Calculated properties

GGA-PBEsol predicts that Ti2GaB3 (Imm2) (remark: doubtful: the cell and its end members may not have kept one structure) has an enthalpy of mixing ΔH$_{mix}$ from the P6/mmm end members TiB$_{2}$ and TiGa$_{2}$ of 319.6 meV/atom.